Simulation summary

| Formula | Symmetry | System | Theory | Remark | Result |
|---|---|---|---|---|---|
| TlInSeTe | Ima2, #46 | +2% isotropic strain within the (010) plane | PET-OMAD-S (machine-learned potential) | - | E_strain 3.638 meV/atom; average in-plane stress (σ_xx + σ_yy)/2 (tensile > 0) 0.951 GPa |
| InGaN2 | P3m1, #156 | applied [11-20]–[1-100] shear of +1.5% | GFN1-xTB (tight binding) | - | E_strain 0.404 meV/atom; shearing stress 0.579 GPa |
| Ba2SrTi3O9 | Pmm2, #25 | [100] axis strained uniaxially by +0.5% | rigid-ion Morse (force field) | doubtful | E_strain 0.137 meV/atom; uniaxial stress (tension positive) 0.683 GPa |
| AlAsS2Se2 | P-4, #81 | [110] axis strained uniaxially by -1% | PET-OMat-S+D3(BJ) (machine-learned potential) | - | E_strain 0.074 meV/atom; uniaxial stress (tension positive) -0.084 GPa |
| Ga4ScAlN6 | Cm, #8 | [001] axis strained uniaxially by -1.2% | r²SCAN+D3(BJ)-ATM | - | E_strain 1.251 meV/atom; uniaxial stress (tension positive) -2.796 GPa |
| AlBN2 | Cm, #8 | +1% (001) biaxial strain, out-of-plane dimension fixed | PW91 | - | E_strain 2.995 meV/atom; average in-plane stress (σ_xx + σ_yy)/2 (tensile > 0) 5.237 GPa |
| WS2 | - | isolated sheet, uniaxial strain of +0.5% in the sheet plane, transverse to the shortest primitive vector | r²SCAN | - | E_strain 0.301 meV/atom; σ_2D (uniaxial, tensile positive) 0.731 N/m |
| cubic InP | F-43m, #216 | +1% isotropic strain within the (001) plane | GGA-PBE | - | E_strain 1.361 meV/atom; average in-plane stress (σ_xx + σ_yy)/2 (tensile > 0) 0.817 GPa |
| 4H-Ge | P63/mmc | +2.4% biaxial strain in the (0001) plane | Tersoff (force field) | - | E_strain 14.26 meV/atom; average in-plane stress (σ_xx + σ_yy)/2 (tensile > 0) 4.033 GPa |
| Ge2STe | Pm, #6 | -1.6% isotropic strain within the (100) plane | GGA-PBE | doubtful | E_strain 3.007 meV/atom |
| hexagonal Y2O2S | P-3m1, #164 | +1% isotropic strain within the (11-20) plane | PET-OMat-S (machine-learned potential) | - | E_strain 2.086 meV/atom; average in-plane stress (σ_xx + σ_yy)/2 (tensile > 0) 2.001 GPa |
| Zn2ScAl3O8 | R-3m, #166 | +0.8% isotropic strain within the (0001) plane | GGA-PBEsol | - | E_strain 1.360 meV/atom; average in-plane stress (σ_xx + σ_yy)/2 (tensile > 0) 2.912 GPa |